compound	symmetry	method	result
Ti4N3S	P6_3/mmc, no. 194	DFT (r2SCAN)	elastic constant C11 439 GPa; elastic constant C12 127 GPa; elastic constant C13 151 GPa; elastic constant C33 433 GPa; elastic constant C44 184 GPa
Mg6Ir2Au	P-3m1, no. 164	DFT (r2SCAN)	spectral width of the indefinite-permittivity range 0.00 eV; average interband ε₂ between 800 and 2500 nm 41